Calculated properties

HSE06 hybrid DFT run on GaN, Al–B defect pair (AlGa–BGa), charge +1, spin 1/2, about Cs symmetry, nucleus: N with 1 Al at 1.89 Å and 3 Ga at 1.95 to 1.96 Å, 2.89 Å from the atom with the most spin finished: ¹⁴N principal hyperfine coupling constant (smallest in magnitude) = 2.04 MHz, ¹⁴N A-tensor eigenvalue of intermediate magnitude = 2.07 MHz, largest-magnitude principal value of the ¹⁴N hyperfine tensor = 9.24 MHz, core-polarization correction to the ¹⁴N Fermi-contact hyperfine coupling = -2.23 MHz
HSE06 hybrid DFT run on wurtzite AlN (P63mc), Hf on Al's site next to interstitial N, charge +1, spin 1/2, about C1 symmetry, nucleus: N with 1 N at 1.34 Å, 1 Al at 1.80 Å and 1 Hf at 2.05 Å, part of the defect and with the most spin finished: ¹⁴N principal hyperfine coupling constant (smallest in magnitude) = -5.24 MHz, ¹⁴N A-tensor eigenvalue of intermediate magnitude = -6.86 MHz, largest-magnitude principal value of the ¹⁴N hyperfine tensor = 82.1 MHz, core-polarization correction to the ¹⁴N Fermi-contact hyperfine coupling = -29.2 MHz
HSE06 hybrid DFT run on cubic BN, Ni at the B position (NiB), charge +1, spin 1, about Cs symmetry, nucleus: N with 3 B at 1.53 to 1.57 Å and 1 Ni at 1.77 Å, 1.77 Å from the atom with the most spin, mean of 2 alike finished: ¹⁴N principal hyperfine coupling constant (smallest in magnitude) = 0.96 MHz, ¹⁴N A-tensor eigenvalue of intermediate magnitude = 3.18 MHz, largest-magnitude principal value of the ¹⁴N hyperfine tensor = 19.9 MHz, core-polarization correction to the ¹⁴N Fermi-contact hyperfine coupling = -5.92 MHz